Q: What does HSE06 on r2SCAN+rVV10 geometries give for Sr,W-codoped polar orthorhombic HfO2 (Pca2₁) with 6.25% Sr and 6.25% W on the cation sites (zero stress, one Hf28Sr2W2O64 SQS supercell, coherent switching, oxygen moving across the cation planes, Pbcm pathway)?
A: The calculated bandgap (at the transition state) is 3.8 eV.